DFT results

- rock-salt ErS: PBEsol ΔE_f -2.09 eV per atom
- tetragonal TlCu2Te2 [I4/mmm, No. 139]: r2SCAN ΔE_f -0.20 eV per atom [measured: formation enthalpy = -92 kJ/mol (298 K, EMF)]